Computed values

cubic MnIrCoSn [No. 216] by GGA-PBEsol → bulk modulus K 207 GPa
Sc2RuPd [Fm-3m] by r²SCAN → bulk modulus K 140 GPa